First-principles data

compound; space group; system; functional; remark; result; measured
BaIn2Se4; Fddd; -; r2SCAN+rVV10; -; "hydrogenic donor binding energy 42.7 meV; effective donor Bohr radius a_D 17.7 Å; effective static dielectric constant seen by a point charge 9.6"; -
Sr2AlCO3F5; P21/c; -; HSE; -; net magnetization 0.00 Bohr magnetons per atom; -
Pd5CeAs; R-3; (0001) facet; r²SCAN; -; E_surf 1.27 J m⁻²; -
NbIr; Pmma; -; r²SCAN; -; "volumetric mass density 14.92 g/cm3; E_compound − E_competing phases 8 meV/atom; atomization energy per atom 7.36 eV per atom; electronic density of states at the Fermi level N(E_F) 0.77 per eV per atom"; NbIr (L1_0, P4/mmm): density 15.2 g/cm³
Ti2HfN2; Immm; (010) facet; r²SCAN; -; E_surf 1.94 J m⁻²; -
AlBaBO4; Cm; -; r²SCAN; -; formation energy -3.09 eV per atom; -
SnTi7Mg16O32; C2; -; r2SCANh; -; "calculated E_g^SOC 5.00 eV; volumetric mass density 3.74 g/cm3; E_compound − E_competing phases 7 meV/atom"; -
Cu3AsS4; I-42m; -; HSE; -; formation energy -0.30 eV per atom; Cu3AsS4 (enargite, Pmn21): formation enthalpy -179 kJ/mol (298.15 K)
Sn8Fe7CdCu16Se32; I-42m; -; r²SCAN; -; cell volume per atom 23.2 A^3/atom; -
Be4TaZr; P6/mmm; -; r²SCAN; -; net magnetization 0.00 Bohr magnetons per atom; -
CuAu-type In0.5Ga0.5P; -; -; HSE; -; cell volume per atom 22.9 A^3/atom; -
Sc4SnO; C2/c; (20-1) surface; r²SCAN; on (20−1), next to Sc; "E_a(H2* dissociation, r2SCAN) 0.08 eV; dissociative chemisorption energy of H2 with fragments on neighbouring sites at the r²SCAN level -2.32 eV; DFT-r2SCAN transition-state energy for bond cleavage in H2 -0.14 eV"; -